Within r2SCAN, Br substituting for O (4-fold site) in fergusonite YNbO4 (C2/c) (1 in 16) is found to have a substitution energy of 5.7 eV.

Within rVV10, bismuth at the selenium position (BiSe) (site 2 of 3) in HfPt$_2$S$_3$Se$_3$ (#156) (1 out of 12) is found to have a substitution energy of 2.4 eV.

Br substituting for S (site 3 of 3) in Cd6S5Se (P2/m) (1 in 10) was studied in r2SCAN+D3(BJ), where its substitution energy equals -0.1 eV.

Within r2SCAN, mercury at the indium position (HgIn) (next to 1 As and 3 P) in In$_2$GaP$_2$As (#8) (1 out of 12) is found to have a substitution energy of 1.7 eV.

Tellurium at the tin position (TeSn) in cassiterite (tin dioxide) (1 out of 8) was studied in MACE-MPA-0 (machine-learned potential), where its substitution energy equals 2.6 eV.

Within r2SCAN, indium at the scandium position (InSc) in monoclinic wolframite scandium niobate (1 out of 4) is found to have a substitution energy of 5.2 eV.

Within PBEsol, substitutional lithium on the magnesium site in Au4 La1 Mg1 Zn2 (R3̄m, no. 166) (1 in 4) (remark: doubtful) is found to have a substitution energy of 0.0 eV.

Hafnium at the scandium position (HfSc) in CaMgScIn (#216) (1 out of 8) was studied in HSE06, where its substitution energy equals 1.2 eV.